First-principles data

At the mBJ level, Ba3As2S8 in P-3m1 (-1.5% biaxial strain in the (0001) plane) shows a directionally averaged hole effective mass (harmonic mean) of 0.844 m_e and a median of the optical transition energies of 6.914 eV.